Simulation summary

r2SCAN meta-GGA run on V13Cs3O28F12 (I-43m) finished: G = 10 GPa, modulus of elasticity = 25 GPa
r2SCAN meta-GGA run on Sc2MnSe2S2 (Cm) finished: G = 34 GPa, modulus of elasticity = 86 GPa